First-principles data

transition-state theory on ωB97M-V//r2SCAN+rVV10 run on amorphous Al2O3 with 7.2 OH/nm², reaction O-H* + WF6 → O-WF5* + HF at a full inhibitor layer of acetic acid (bound by AcOH + OH* → C2H3O2* + H2O; 5.4 per nm²), less one molecule per cell,, 1.11 nm² cell, gas at 10 Pa (remark: not checked against measurements; one patch of a glass that a learned potential made; the reference layer relaxed to a lower form; the slab has a lower form; with estimated vibrations) finished: E_a(from adsorbed state, 400 °C) in the Arrhenius rate law = 1.71 eV, log10 of the forward rate constant from the adsorbed state (s⁻¹) at 400 °C = -1.8, base-10 logarithm of the reverse rate coefficient in s⁻¹ at 400 °C = 6.9, decadic logarithm of the reaction probability per incident molecule at 400 °C = -14.1
DFT-HSE06 run on wurtzite GaN with Y on 25% of the cation sites, stress-free, one quasi-random Ga36Y12N48 cell (remark: not checked against measurements) finished: c-axis longitudinal speed of sound under open-circuit conditions = 6.86 km s⁻¹
DFT-r2SCAN run on amorphous InGaZnO4, O atom (bonded to 2 In and 1 Zn; 3.72 Å from the defect) at an O vacancy holding one H (charge +1; as H on metal; the missing O was bonded to 1 In, 1 Ga and 1 Zn; nearest metals Ga at 2.0 Å, Zn at 2.0 Å, In at 2.5 Å, Zn at 3.2 Å and In at 3.4 Å) (remark: not checked against measurements; a learned potential made the glass; without the cell's charged background, about 0.2 eV higher per unit of positive charge; with the core hole its sign may differ) finished: initial-state O 1s core-level binding energy shift relative to the O average in the defect-free film = -0.31 eV, initial-state O 1s core-level binding energy shift relative to the same atom in the defect-free structure = 0.21 eV
r2SCAN+rVV10 with HSE06 band edges run on monoclinic As2Se3 (space group P21/c), interstitial Si (remark: a further charge may be stable; a lower state may be missing) finished: most positive stable charge state = 2 e, lowest stable charge state = 0.00 e
r2SCAN+rVV10 run on β-Si3N4(0001) with NH2 and NH coverages of 6.0 and 6.0 nm⁻², band of the scissor of NH2 bonded to Si (one mode per cell) at the reacting site before the step N-HfCl3* + NH3 → N-HfCl2(NH2)* + HCl (earlier: HfCl4 binds at N-H and loses Cl as HCl), 1.5 nm² cell (remark: not checked against measurements) finished: I_IR per cell (E ⊥ surface) = 24 km/mol
r2SCAN+rVV10//rev-vdW-DF2 run on N(CH3)2 adlayer on the Si-terminated C49-TiSi2(021) surface (a < c < b), 1.36 nm² cell (remark: not checked against measurements) finished: mean energy of formation per adspecies at a surface density of 5.2 nm⁻², relative to CH4(g), NH3(g) and H2(g) = 1.49 eV, mean energy of formation per adspecies at a surface density of 5.9 nm⁻², relative to CH4(g), NH3(g) and H2(g) = 1.72 eV
DFT-r2SCAN run on amorphous phase of In-Ga-Zn-O with 1:1:2 cation stoichiometry, In atom (neighbours O at 2.03, 2.05, 2.05 and 2.09 Å; nearest metal In at 3.27 Å; 2.46 Å from the defect) at an O vacancy (charge +2; the missing O was bonded to 2 In and 1 Ga; nearest metals In at 2.2 Å, Ga at 2.5 Å, In at 2.5 Å, Zn at 3.4 Å and In at 3.9 Å) (remark: not checked against measurements; a learned potential made the glass; includes a lasting rearrangement of the glass; without the cell's charged background, about 0.2 eV higher per unit of positive charge; with the core hole its sign may differ) finished: initial-state In 1s core-level binding energy shift relative to the In average in the defect-free film = -0.17 eV, initial-state In 1s core-level binding energy shift relative to the same atom in the defect-free structure = 0.33 eV
r2SCAN+rVV10 run on bare (100) face of TiN, reaction [C6H6N]* + Ru(tmm)(CO)3 → [C6H6N]Ru(tmm)(CO)2* + CO (Ru(tmm)(CO)3 = tricarbonyl(trimethylenemethane)ruthenium) at a full inhibitor layer of aniline (bound by aniline → C6H6N* + ½ H2; 4.5 per nm²), less one molecule per cell,, 1.78 nm² cell (remark: an unconfirmed saddle) finished: d(Ru–N) of the reacting pair at the TS = 2.87 angstrom, d(Ru–C) of the reacting pair at the TS = 2.75 angstrom
DFT-r2SCAN run on molybdenite (MoS2) (space group No. 194), O_S defect, 2H polytype, at the measured lattice, charge 0 (remark: such values missed their lab check, which had only other elements) finished: initial-state Mo 3d core-level binding-energy shift relative to the perfect crystal, averaged over 3 atoms 2.1 Å from the defect center = 0.25 eV, initial-state chemical shift of the sulfur 2p binding energy for one atom 2.7 Å from the centre of the defect, referenced to the perfect lattice = -0.03 eV, initial-state S 2p core-level binding-energy shift relative to the perfect crystal, averaged over 5 atoms 3.1 Å from the defect center = -0.03 eV, initial-state chemical shift of the sulfur 2p binding energy for one atom 3.2 Å from the centre of the defect, referenced to the perfect lattice = -0.03 eV, initial-state Mo 3d core-level binding-energy shift relative to the perfect crystal, averaged over 3 atoms 3.8 Å from the defect center = 0.01 eV, initial-state S 2p core-level binding-energy shift relative to the perfect crystal, averaged over 2 atoms 4.0 Å from the defect center = -0.02 eV
B2GP-PLYP-D3(BJ)//ωB97X-D3(BJ) run on gas-phase dissociative ionization e⁻ + AlCl3(thf) → AlCl2(thf) + Cl⁺ + 2 e⁻, thf: tetrahydrofuran (remark: not checked against measurements) finished: thermochemical threshold E_th(0 K) = 18.24 eV
r2SCAN+rVV10 run on hydroxyl-covered monoclinic HfO2(-111) with OH densities of 2.3 nm⁻² (terminal) and 2.3 nm⁻² (bridging), C atom (bonded to H and 2 C, and to Hf of the surface) of intact adsorbed MgCp2, coverage 0.76 per nm² (remark: partly dissociated, with a bond stretched by over 18%) finished: d_C-H = 1.09 angstrom, shortest C-C bond distance = 1.43 angstrom, C-C bond length (max) = 1.44 angstrom, bond length between adsorbate C and surface Hf = 2.58 angstrom, Δz above the uppermost heavy atom of the adsorbate-free surface = 1.0 angstrom
transition-state theory on r2SCAN+rVV10 run on amorphous TiO2 with 4.1 OH/nm², bis(ethylcyclopentadienyl)ruthenium adsorbed on a full inhibitor layer of pyridine (bound by pyridine + H* → C5H6N*; 1.4 per nm²), 1.46 nm² cell (remark: not checked against measurements; one patch of a glass that a learned potential made; the reference layer relaxed to a lower form; with estimated vibrations) finished: Arrhenius activation energy E_a,des for desorption of the intact molecule, T = 250 °C = 0.87 eV, log10(ν_des / s⁻¹) for desorption of the intact molecule at 250 °C = 18.2, log10 of the molecular desorption rate constant in s⁻¹ at 150 °C = 7.9, log10 of the molecular desorption rate constant in s⁻¹ at 250 °C = 9.9, log10 of the molecular desorption rate constant in s⁻¹ at 350 °C = 11.2
DFT-r2SCAN run on O vacancy filled by one H in amorphous In-Ga-Zn oxide, In:Ga:Zn atomic ratio 1:3:6, charge 0, with H bonded to Ga at 1.73 Å, Zn at 1.73 Å, and 2.61 Å from the nearest O (remark: a learned potential made the glass) finished: Bader charge on H = -0.43 e
HSE06 on r2SCAN+rVV10 geometries run on polar orthorhombic (Pca21) ZrO2 with Al on 12.5% of the cation sites, Si on 6.25% of the cation sites and compensating vacancies on 3.12% of the O sites, stress-free, one quasi-random Zr26Al4Si2O62 cell (remark: not checked against measurements; the polar phase is strongly distorted) finished: theoretical band gap E_g (counting any defect levels) = 4.97 eV
PBEsol ΔSCF on r2SCAN+rVV10 geometries run on amorphous SiO2 with 4.1 OH per nm², C atom (in a molecule with no bond to the surface; bonded to 3 H and C; one of 4 alike) of intact adsorbed SiH3(NiPr2), coverage 0.69 per nm² (remark: not checked against measurements; one small patch, and a learned potential made the glass; the surface is metastable, as it has a lower form; at best metastable, as a reacted form is lower) finished: C 1s core-level shift with respect to C bound to 3 H and another C in gaseous SiH3(NiPr2) = 0.13 eV
DFT-r2SCAN run on indium nitride (InN) (space group No. 186), growth-type intrinsic stacking fault (I1) on (0001), with 10×10²⁰ free holes per cm³ finished: expansion normal to the fault plane = 0.019 angstrom
scalar-relativistic r2SCAN run on isolated neutral Cu–Sr atom pair, lowest electronic state found, spin-unrestricted finished: mean-square total spin ⟨S²⟩ at a distance of 2 Å = 0.76, mean-square total spin ⟨S²⟩ at a distance of 2.2 Å = 0.76, mean-square total spin ⟨S²⟩ at a distance of 2.4 Å = 0.76
rev-vdW-DF2 run on RuCp2 adsorbed on Ir(111), with a quarter layer of O in fcc hollows (2×2), coverage 0.98 per nm², intact (remark: not checked against measurements; partly dissociated, with a bond stretched by over 18%) finished: adsorption energy E_ads (negative = exothermic) = -0.96 eV
LAK on r2SCAN geometries run on heavily nitrogen-doped 3C-SiC (F-43m, doping concentration 1.8×10²¹ cm⁻³, 3.7% Si-site substitution), periodic array of neutral dopants, at the undoped r2SCAN lattice, site symmetry 3m, no spin-orbit coupling (remark: not checked against measurements; the valence band edge is ill-defined) finished: theoretical centre of gravity of the majority-spin impurity band in the band gap above the top of the valence band = 1.13 eV, theoretical lower edge of the majority-spin in-gap impurity band relative to the VBM = 0.69 eV, theoretical energy above E_v of the top of the majority-spin impurity band in the band gap = 1.45 eV, occupancy of the majority-spin in-gap impurity band = 100 %, N character of the majority-spin in-gap impurity band = 36 %, fraction of the majority-spin in-gap impurity band localized on the nearest neighbors of N = 35 %
B3LYP-D4/C-PCM with no outer waters run on aqueous [Ni(OH)2(H2O)4], octahedral, triplet finished: maximum harmonic vibrational wavenumber = 3831 1/cm
RPBE on r2SCAN geometries run on Si(100)(2×1) with H–Si–Si–H dimers after taking up 1.7 × 10¹⁴ HF/cm², recoil ejection of SiF2 from the surface, kick along the outward normal to the group SiF2 as a whole, which has 2 Si-Si bonds to the surface and whose Si lies 1.38 Å below the highest atom, 1.18 nm² cell at 0 K (remark: the same calculation in r2SCAN missed its lab check on differences between elements' cohesive energies) finished: unrelaxed removal energy of neutral SiF2 (all atoms fixed) = 2.83 eV
r2SCAN+rVV10 on rescaled r2SCAN geometries run on W (space group Im-3m), Br trapped at a vacancy, vacancies in equilibrium, under 1 bar each of HBr and H2, if no compound forms (remark: not checked against measurements) finished: log10 of the equilibrium concentration of dissolved Br in atoms per host atom at 100 °C = -75.9, log10 of the equilibrium concentration of dissolved Br in atoms per host atom at 400 °C = -43.9, log10 of the equilibrium concentration of dissolved Br in atoms per host atom at 800 °C = -29.0
DFT-r2SCAN run on Cu, (V_Cu–Pt_Cu) defect complex, in the lowest form on its migration path (remark: the same calculation in PBEsol missed its lab check) finished: relaxation volume = 0.5 Å3
HSE06 on r2SCAN+rVV10 geometries run on α-PbO2-type TiO2 with 1 Ga for Ti and 1 Ta for Ti in 8 formula units, lowest arrangement found, stress-free (remark: the same calculation in r2SCAN+rVV10 missed its lab check; these methods wrongly put other TiO2 phases below rutile; the α-PbO2-type cell's phonons weren't tested) finished: total energy with respect to the rutile phase = -11.6 meV per formula unit
r2SCAN+rVV10 run on AlN(0001), with NH2 on three in four of the top Al atoms and NH3 on the rest, ethanol adsorbed, 1.00 nm² cell (remark: the polar slab has an unscreened field) finished: Δμ_z of the cell on adsorption, with z along the outward normal and positive meaning positive end outward = -0.15 e Å, zero-point energy (ZPE) contribution to the adsorption energy = 0.04 eV, harmonic entropy change of adsorption, ΔS_ads(250 °C, 1 bar) = -151 J/(mol K)
RPBE on rescaled r2SCAN geometries run on Rh (space group Fm-3m), free-standing 0.66 nm thick (111) film, 3 atomic layers (remark: this method missed its lab check on elements' work functions) finished: electron work function = 4.86 eV
optB88-vdW//rev-vdW-DF2 run on the reaction Mo(C6H6)2* → Mo(cyclo[CCHCHCHCHCH])(C6H6)* + H* on Mo(110) precovered with 9.1 NH per nm², 1.75 nm² cell (remark: the same calculation in rev-vdW-DF2 missed its lab check on clean surfaces' barriers; the layer rearranges into a higher form than its reference, and a lower one may exist; the barrier may be too high, as the path starts above the reactants' lowest state) finished: forward barrier E_a,fwd, referenced to the adsorbed reactant = 0.78 eV
ωB97M-V//ωB97X-D3(BJ) run on the gas-phase dissociative ionization e⁻ + SiCl3I → SiCl3⁺ + I + 2 e⁻ (remark: not checked against measurements) finished: thermochemical threshold E_th(0 K) = 10.83 eV
r2SCAN+rVV10 run on a-SiN:H ([H] = 20 at.%, cell composition Si44N62H26), reaction Si-N + H2 → Si-H + H-N of one molecule with one Si-N bond, at one 1.71 Å bond picked as typical, with the attacked Si bonded to 4 N, and the leaving N to 3 Si at angles of 111° and 131° to the bond, before the molecule comes (remark: the glass is a bond-switching model) finished: Bader charge on the attacked Si atom = 3.09 e, net atomic charge of the leaving N from Bader analysis = -2.32 e
DFT-r2SCAN run on titanium aluminum nitride (TiAlN2) (space group No. 141), Si_N defect, an ordered alloy finished: Bader charge on Si = -1.92 e, Si site moment, m(Si) = 0.0 μB, relaxation volume = 15.5 Å3, shortest silicon-aluminum distance = 2.21 angstrom, shortest silicon-titanium distance = 2.22 angstrom
HSE06 + transition-state theory with r2SCAN prefactors run on interstitial hydrogen in amorphous indium gallium zinc oxide (In:Ga:Zn = 3:1:2), 168-atom sample no. 7 (remark: a learned potential made the glass; the activation energy is too high, to judge by measurements) finished: lg(D / cm² s⁻¹) at 100 °C for q = +1 = -19.2, lg(D / cm² s⁻¹) at 200 °C for q = +1 = -15.2, lg(D / cm² s⁻¹) at 300 °C for q = +1 = -12.7, lg(D / cm² s⁻¹) at 400 °C for q = +1 = -10.8
CCSD(T)//ωB97X-D3(BJ) run on the gas-phase dissociative ionization e⁻ + NiCl2(NH3) → NiCl2 + NH3⁺ + 2 e⁻ (remark: not checked against measurements) finished: thermochemical threshold E_th(0 K) = 11.37 eV